Simulation summary

Crystal  Symmetry  Case  Method  Calculated band gap [eV]
Fe3Ga2  R-3m  (10-11) surface, 6.7 Å film  HSE06  0.0
(11-20)-oriented SnInSc4C2 surface  P-6m2, #187  5.0 Å film  vdW-DF3-opt2  0.0
Al5NiPtBa  Imm2, #44  -  PBEsol  0.0
(010)-oriented Ni5Ru surface  Pmmn, #59  15.0 Å film  HISS  0.0